First-principles data

Formula	Symmetry	Theory	Bulk elastic modulus [GPa]
FeNiPt$_2$	P4/mmm, tetragonal	r²SCAN	232
CuHgSI	Pna2$_1$, orthorhombic	r²SCAN	36
LiRuO$_2$	C2/m, monoclinic	r²SCAN	131
GaAl4Sb5	Imm2	r²SCAN	55